Within optB86b-vdW, CoNiAl2 (space group P4/mmm) is found to have a magnetization M of 0.1 Bohr magnetons per atom.

Ru4SiPd (space group P-6m2) was studied in r2SCAN, where its magnetization M equals 0.5 Bohr magnetons per atom.

Within rev-vdW-DF2, NbMoSe2Te2 (space group P-6m2) (+2% biaxial strain parallel to (0001)) is found to have a strain along the (0001) plane normal of -0.917 %.

lonsdaleite Si (+1% biaxial strain parallel to (10-10)) was studied in SCC-DFTB (tight binding), where its frequency of the lowest Γ-point optical mode (negative values denote imaginary frequencies) equals 127.2 cm⁻¹.

NiCu3Al4 (space group P4/mmm) (-0.75% biaxial strain parallel to (110)) was studied in vdW-DF-C09, where its density of states within about 0.2 eV of the Fermi energy equals 0.221 states/eV per atom.

Within r2SCAN, IrCo2Ga3 (space group P4/mmm) is found to have a magnetization M of 0.2 Bohr magnetons per atom.

In2ScAlN4 (space group Cm) was studied in vdW-DF2, where its hole effective mass m_h* harmonically averaged over directions equals 1.367 m0.

GeTiO4 (space group P-42_1m) (+1.6% equibiaxial strain in (001), other strain components zero) was studied in PBE, where its CBM effective mass equals 1.50 m0.